Computed values

crystal; symmetry; case; method; remark; result
titanium monoaluminide; P4/mmm; free-standing (111) slab, 0.69 nm thick,, 3 atomic layers thick, transport along [11-2] at 300 K, indices refer to the four-atom unit cell; r2SCAN meta-GGA; "not checked against measurements; magnetic here, unlike the bulk, perhaps spuriously; functionals differ widely on its moments"; "G_ball/W (ΔEF = -0.2 eV) 4.43 G₀/nm; G_ball/W (ΔEF = -0.1 eV) 4.59 G₀/nm; G_ball/W (ΔEF = +0.1 eV) 4.98 G₀/nm; G_ball/W (ΔEF = +0.2 eV) 4.95 G₀/nm"
IrAl; Pm-3m; free-standing 1.48 nm thick (110) film, 7 atomic layers, 300 K, current along [001]; r2SCAN meta-GGA; not checked against measurements; "G_ball/W (ΔEF = -0.2 eV) 12.2 G₀/nm; G_ball/W (ΔEF = -0.1 eV) 11.8 G₀/nm; G_ball/W (ΔEF = +0.1 eV) 10.7 G₀/nm; G_ball/W (ΔEF = +0.2 eV) 9.59 G₀/nm"
aluminium; Fm-3m; free-standing (110) slab, 1.13 nm thick,, thickness 8 ML, temperature 300 K, current direction [001]; RPBE on rescaled r2SCAN geometries; not checked against measurements; "G_ball/W (ΔEF = -0.2 eV) 18.1 G₀/nm; G_ball/W (ΔEF = -0.1 eV) 18.9 G₀/nm; G_ball/W (ΔEF = +0.1 eV) 18.4 G₀/nm; G_ball/W (ΔEF = +0.2 eV) 18.1 G₀/nm"
Cu; Fm-3m; free-standing 1.07 nm thick (100) film, 6 atomic layers, 300 K, current along [001]; RPBE on rescaled r2SCAN geometries; not checked against measurements; "G_ball/W 14.0 G₀/nm; ballistic conductance per unit cross-sectional area 0.982 ×10¹⁵ S/m²; area-normalized ballistic conductance relative to bulk 0.935; ratio of electrical conductivity to that of the bulk for a common constant relaxation time 0.870"
elemental rhodium; Fm-3m; free-standing (110) slab, 0.67 nm thick,, thickness 5 ML, temperature 300 K, current direction [001]; RPBE on rescaled r2SCAN geometries; "not checked against measurements; functionals differ widely on its moments"; "G_ball/W (ΔEF = -0.2 eV) 13.2 G₀/nm; G_ball/W (ΔEF = -0.1 eV) 13.1 G₀/nm; G_ball/W (ΔEF = +0.1 eV) 14.1 G₀/nm; G_ball/W (ΔEF = +0.2 eV) 15.2 G₀/nm"
nickel monosilicide; Pnma; free-standing (010) slab, 0.67 nm thick,, 4 atomic planes, ordered array of 3.5 N adatoms per nm² on the upper surface, at 300 K, current flow in the [001] direction; r2SCAN meta-GGA; not checked against measurements; "G_ball/W 2.77 G₀/nm; ballistic conductance per unit cross-sectional area 0.322 ×10¹⁵ S/m²; area-normalized ballistic conductance relative to bulk 0.640; ratio of electrical conductivity to that of the bulk for a common constant relaxation time 0.337; G_bal/G_bal,clean along the same crystal direction 0.658"
iridium; Fm-3m; free-standing (111) slab, 0.67 nm thick,, 3 atomic planes, ordered array of 7.8 N adatoms per nm² on the upper surface, at 300 K, current flow in the [10-1] direction; PBEsol + non-self-consistent spin-orbit coupling on rescaled r2SCAN geometries; not checked against measurements; "G_ball/W (ΔEF = -0.2 eV) 10.9 G₀/nm; G_ball/W (ΔEF = -0.1 eV) 11.2 G₀/nm; G_ball/W (ΔEF = +0.1 eV) 10.2 G₀/nm; G_ball/W (ΔEF = +0.2 eV) 9.69 G₀/nm"
Ta; Im-3m; free-standing 0.5 nm thick (100) film, 3 atomic layers, 300 K, current along [011]; PBEsol on rescaled r2SCAN geometries; not checked against measurements; "G_ball/W 7.05 G₀/nm; ballistic conductance per unit cross-sectional area 1.11 ×10¹⁵ S/m²; area-normalized ballistic conductance relative to bulk 0.619; ratio of electrical conductivity to that of the bulk for a common constant relaxation time 0.563"
copper dialuminide; I4/mcm; free-standing (100) slab, 2.9 nm thick,, 29 atomic layers, symmetric Al termination, as-cut d12 = 1.09 Å to the subsurface Al layer, T = 300 K, I ∥ [001]; RPBE on rescaled r2SCAN geometries; not checked against measurements; "G_ball/W (ΔEF = -0.2 eV) 34.7 G₀/nm; G_ball/W (ΔEF = -0.1 eV) 35.5 G₀/nm; G_ball/W (ΔEF = +0.1 eV) 33.2 G₀/nm; G_ball/W (ΔEF = +0.2 eV) 32.5 G₀/nm"
ruthenium monoaluminide; Pm-3m; free-standing (110) slab, 2.95 nm thick,, 14 atomic planes, ordered array of 7.9 O adatoms per nm² on the upper surface, at 300 K, current flow in the [001] direction; r2SCAN meta-GGA; "not checked against measurements; magnetic here, unlike the bulk, perhaps spuriously; functionals differ widely on its moments"; "G_ball/W 43.2 G₀/nm; ballistic conductance per unit cross-sectional area 1.13 ×10¹⁵ S/m²; area-normalized ballistic conductance relative to bulk 0.894; ratio of electrical conductivity to that of the bulk for a common constant relaxation time 0.725; G↑/(G↑ + G↓) in the ballistic limit (↑ = majority spin) 50 %; G_bal/G_bal,clean along the same crystal direction 0.961"
wolfram; Im-3m; free-standing (110) slab, 0.22 nm thick,, 1 atom thick, at 300 K, current in the [1-1-1] direction; PBEsol on rescaled r2SCAN geometries; not checked against measurements; "G_ball/W (ΔEF = -0.2 eV) 9.10 G₀/nm; G_ball/W (ΔEF = -0.1 eV) 9.48 G₀/nm; G_ball/W (ΔEF = +0.1 eV) 9.32 G₀/nm; G_ball/W (ΔEF = +0.2 eV) 9.40 G₀/nm"
Os; P63/mmc; free-standing 1.1 nm thick (11-20) film, 8 atomic layers, 300 K, current along [0001]; PBEsol on rescaled r2SCAN geometries; "not checked against measurements; the relaxation wasn't fully converged; functionals differ widely on its moments"; "G_ball/W (ΔEF = -0.2 eV) 13.8 G₀/nm; G_ball/W (ΔEF = -0.1 eV) 15.5 G₀/nm; G_ball/W (ΔEF = +0.1 eV) 14.7 G₀/nm; G_ball/W (ΔEF = +0.2 eV) 13.3 G₀/nm"
platinum; Fm-3m; free-standing (100) slab, 0.39 nm thick,, thickness 2 ML, temperature 300 K, current direction [011]; r2SCAN on rescaled PBEsol geometries; not checked against measurements; "G_ball/W 8.63 G₀/nm; ballistic conductance per unit cross-sectional area 1.70 ×10¹⁵ S/m²; area-normalized ballistic conductance relative to bulk 0.834; ratio of electrical conductivity to that of the bulk for a common constant relaxation time 0.617"
cobalt monoaluminide; Pm-3m; free-standing (110) slab, 3.99 nm thick,, thickness 20 ML, temperature 300 K, current direction [1-10]; RPBE on rescaled PBEsol geometries; not checked against measurements; "G_ball/W (ΔEF = -0.2 eV) 18.7 G₀/nm; G_ball/W (ΔEF = -0.1 eV) 18.1 G₀/nm; G_ball/W (ΔEF = +0.1 eV) 23.1 G₀/nm; G_ball/W (ΔEF = +0.2 eV) 29.9 G₀/nm"
elemental ruthenium; P63/mmc; free-standing (10-10) slab, 1.17 nm thick,, 10-layer slab, Ru-terminated on both sides with an as-cut outer interlayer spacing of 0.78 Å, ordered O adlayer on the top surface at 8.7 atoms/nm², transport along [1-210] at 300 K; RPBE on rescaled r2SCAN geometries; "not checked against measurements; functionals differ widely on its moments"; "G_ball/W (ΔEF = -0.2 eV) 17.7 G₀/nm; G_ball/W (ΔEF = -0.1 eV) 17.9 G₀/nm; G_ball/W (ΔEF = +0.1 eV) 19.0 G₀/nm; G_ball/W (ΔEF = +0.2 eV) 19.9 G₀/nm"
nickel disilicide; Fm-3m; free-standing (111) slab, 1.55 nm thick,, atomic layers: 15, termination: Si on Ni (both faces), unrelaxed first interlayer spacing: 0.78 Å, temperature: 300 K, current direction: [1-21]; r2SCAN meta-GGA; not checked against measurements; "G_ball/W (ΔEF = -0.2 eV) 7.32 G₀/nm; G_ball/W (ΔEF = -0.1 eV) 8.16 G₀/nm; G_ball/W (ΔEF = +0.1 eV) 10.7 G₀/nm; G_ball/W (ΔEF = +0.2 eV) 10.1 G₀/nm"
titanium(III) nitride; Fm-3m; free-standing (100) slab, 1.06 nm thick,, thickness 5 ML, temperature 300 K, current direction [011]; PBEsol on rescaled r2SCAN geometries; not checked against measurements; "G_ball/W (ΔEF = -0.2 eV) 16.4 G₀/nm; G_ball/W (ΔEF = -0.1 eV) 17.0 G₀/nm; G_ball/W (ΔEF = +0.1 eV) 17.4 G₀/nm; G_ball/W (ΔEF = +0.2 eV) 17.4 G₀/nm"
iridium monosilicide; Pnma; free-standing (101) slab, 0.42 nm thick,, atomic layers: 6, termination: Ir on Si (both faces), unrelaxed first interlayer spacing: 0.21 Å, temperature: 300 K, current direction: [10-1]; RPBE on rescaled r2SCAN geometries; "not checked against measurements; partly reconstructed from the ideal cut"; "G_ball/W (ΔEF = -0.2 eV) 2.14 G₀/nm; G_ball/W (ΔEF = -0.1 eV) 2.18 G₀/nm; G_ball/W (ΔEF = +0.1 eV) 1.78 G₀/nm; G_ball/W (ΔEF = +0.2 eV) 2.41 G₀/nm"
molybdenum monophosphide; P-6m2; free-standing (0001) slab, 3.98 nm thick,, 25 atomic layers thick, Mo-terminated top and bottom, current in the [11-20] direction at 300 K; RPBE on rescaled r2SCAN geometries; not checked against measurements; "G_ball/W 30.1 G₀/nm; ballistic conductance per unit cross-sectional area 0.584 ×10¹⁵ S/m²; area-normalized ballistic conductance relative to bulk 0.966; ratio of electrical conductivity to that of the bulk for a common constant relaxation time 0.747"
moly disilicide; I4/mmm; free-standing (101) slab, 0.59 nm thick,, atomic layers: 6, termination: Si on Mo (both faces), unrelaxed first interlayer spacing: 0.99 Å, temperature: 300 K, current direction: [1-1-1]; r2SCAN meta-GGA; not checked against measurements; "G_ball/W (ΔEF = -0.2 eV) 5.05 G₀/nm; G_ball/W (ΔEF = -0.1 eV) 4.69 G₀/nm; G_ball/W (ΔEF = +0.1 eV) 4.61 G₀/nm; G_ball/W (ΔEF = +0.2 eV) 4.88 G₀/nm"
scandium trialuminide; Pm-3m; free-standing (111) slab, 0.71 nm thick,, 3 atomic planes, ordered array of 3.5 O adatoms per nm² on the upper surface, at 300 K, current flow in the [10-1] direction; RPBE on rescaled r2SCAN geometries; not checked against measurements; "G_ball/W 3.05 G₀/nm; ballistic conductance per unit cross-sectional area 0.330 ×10¹⁵ S/m²; area-normalized ballistic conductance relative to bulk 0.588; ratio of electrical conductivity to that of the bulk for a common constant relaxation time 0.257; G_bal/G_bal,clean along the same crystal direction 0.943"
niobium monoarsenide; I41md; free-standing (001) slab, 0.59 nm thick,, 4 atomic planes, different top and bottom terminations (top: Nb), ordered array of 8.3 Cl adatoms per nm² on the upper surface, at 300 K, current flow in the poorer-conducting in-plane ⟨100⟩ direction; PBEsol on rescaled r2SCAN geometries; not checked against measurements; "G_ball/W (ΔEF = -0.2 eV) 3.14 G₀/nm; G_ball/W (ΔEF = -0.1 eV) 2.39 G₀/nm; G_ball/W (ΔEF = +0.1 eV) 2.31 G₀/nm; G_ball/W (ΔEF = +0.2 eV) 2.24 G₀/nm"
TiSi2; Fddd; free-standing 1.07 nm thick (001) film, with a the shortest axis and c the longest, 5 atomic layers, with 5.1 N atoms/nm² adsorbed in an ordered layer on the top face, 300 K, current along [100]; RPBE on rescaled r2SCAN geometries; not checked against measurements; "G_ball/W (ΔEF = -0.2 eV) 6.41 G₀/nm; G_ball/W (ΔEF = -0.1 eV) 5.34 G₀/nm; G_ball/W (ΔEF = +0.1 eV) 6.86 G₀/nm; G_ball/W (ΔEF = +0.2 eV) 7.92 G₀/nm"
vanadium disilicide; P6222; free-standing (10-10) slab, 0.74 nm thick,, 11 atomic layers, symmetric Si termination, as-cut d12 = 0.64 Å to the subsurface Si layer, T = 300 K, I ∥ [1-210]; r2SCAN meta-GGA; not checked against measurements; "G_ball/W (ΔEF = -0.2 eV) 3.67 G₀/nm; G_ball/W (ΔEF = -0.1 eV) 2.69 G₀/nm; G_ball/W (ΔEF = +0.1 eV) 2.87 G₀/nm; G_ball/W (ΔEF = +0.2 eV) 3.68 G₀/nm"